DFT results

r2SCAN meta-GGA predicts that LiMg2Al2PTe4 [C2] has a V/N of 29 Å³ per atom.
r2SCAN meta-GGA predicts that LaO(NO3) [P-62m] has an incompressibility of 85 GPa.
HSE06 hybrid DFT gives Na2P3H [P-1] a theoretical bandgap of 1.6 eV.
r2SCAN meta-GGA predicts that RbSc2Ti3N6 [P63/mmc] has a theoretical density of 4.86 g/cm3, a decomposition energy (negative if stable) of 14 meV atom⁻¹, a cohesive energy (E_coh) of 6.02 eV per atom and a density of states at the Fermi energy of 0.11 per eV per atom.
r2SCAN meta-GGA predicts that NaY11Zr3TcO24 [P1] (remark: the magnetic order is undecided) has a highest magnetic moment on any atom of 1.75 μ_B.
r2SCAN meta-GGA predicts that Ni3Al2Si3 [R-3m] has a V/N of 13 Å³ per atom.
r2SCAN+U gives Zn2Ni11O13 [Immm] a highest magnetic moment on any atom of 1.67 μ_B, a magnetic polarization J of 0.00 T and an E(lowest non-FM order) − E(FM) of -95 meV per magnetic atom.
r2SCAN meta-GGA gives BeAl2SiO6 [P-1] a shear modulus of 139 GPa and a Young's modulus E of 342 GPa.
r2SCAN meta-GGA gives the La8Sc3Al4HfO24(210) surface [P4/m] an E_surf of 1.3 J/m².
r2SCAN meta-GGA gives Hf2NbWC4 [R-3m] an incompressibility of 300 GPa.
r2SCAN+U predicts that FeMoO4 [P-1] has a highest magnetic moment on any atom of 3.39 μ_B, a magnetic polarization J of 0.00 T and an E(lowest non-FM order) − E(FM) of -8 meV per magnetic atom.
r2SCAN meta-GGA gives Hf2TlN [P63/mmc] a net magnetic moment μ of 0.0 μB per atom.
r2SCAN, with faces that a learned potential relaxed and DFT didn't predicts that Na3CaPt6B2 [P6/mmm] (face: (0 0 1)) has an E_form of a 5 nm particle from MLFF-relaxed slabs not re-relaxed in DFT of -0.387 eV per atom.
r2SCAN+U predicts that Ca7Fe8BTe8O48 [P1] (remark: the magnetic order is undecided) has a net magnetic moment μ of 0.5 μB per atom.
evGW0 gives Li2CdSiSe4 [P-421m] a theoretical bandgap of 3.8 eV.
r2SCAN+rVV10 gives WReON3H2 [Pm] an incompressibility of 153 GPa.
r2SCAN+rVV10 gives In3AsSe3 [Pm] a V/N of 29 Å³ per atom.
r2SCAN+rVV10 predicts that ordered Mg0.5Zn0.5O [R-3m] has a V/N of 9 Å³ per atom.
r2SCAN meta-GGA predicts that NaCoTiO4 [P-1] has a ΔH_f of -2.3 eV per atom.
the study of a defect (r2SCAN, against HSE06's band edges) predicts that H in an interstitial position in Mg12TeS11 [Pmmm] has a defect formation energy E_f (E_F at midgap, most favorable chemical potentials) of 2.26 eV.
r2SCAN+rVV10 predicts that PtTl2 [I4/mcm] has an incompressibility of 85 GPa.
r2SCAN meta-GGA gives Ca2CuO2Cl [R-3m] a theoretical density of 3.24 g/cm3 and a cohesive energy (E_coh) of 4.94 eV per atom.
r2SCAN+rVV10 gives ZnBr2 [R-3m] a theoretical density of 4.99 g/cm3, a decomposition energy (negative if stable) of 41 meV atom⁻¹ and a cohesive energy (E_coh) of 2.52 eV per atom. In experiments on it, the cohesive energy is 2.35 eV per atom (CdCl2 type). In experiments on ZnBr2 (I41/acd), the density is 4.219 g/cm³.
HSE06 hybrid DFT gives Ba3SnSi3Se [Pnma] a theoretical E_g (direct) of 1.62 eV and a theoretical E_g (with SOC) of 1.44 eV.